## InGaZnO4 in a low-density amorphous state at 5.53 g/cm³, O atom (bonded to 2 In and 1 Zn; 3.58 Å from the defect) at interstitial H (charge -1; as a hydroxyl; nearest metals In at 2.6 Å, Ga at 2.6 Å, Ga at 3.1 Å, In at 3.3 Å and Ga at 3.4 Å)
HSE06 on r²SCAN geometries results
remark: such values missed their lab check; a learned potential made the glass; metals trap two of the electrons, and in HSE06 such forms are almost never as stable as charge +1
¹⁷O quadrupolar coupling constant C_Q: 5.44 MHz